- a Si dangling bond (backed by two N and one O) with added S near the interface of Si4O5N2 on Si(001), 4.1 Å into the amorphous Si4O5N2 from interface 1: r²SCAN (remark: one site in one model; the site was built around H, so may be tight; a lower structure may be missing; the passivant also bonds to other atoms; not checked against measurements) passivation reaction energy (negative if exothermic) exchanging atoms with orthorhombic S8 (Fermi level at mid-gap of Si) 0.22 eV, passivation reaction energy (negative if exothermic) from H2S, releasing H2 (Fermi level at mid-gap of Si) 0.51 eV